Calculated properties

wurtzite beryllia in No. 186, boron-vacancy pair (B(Be)–Va(Be)), charge state +1, C1 symmetry
functional: DFT (r2SCAN)
length of the shortest B–O bond at the defect center: 1.425 Å
net μ_spin: 2 Bohr magnetons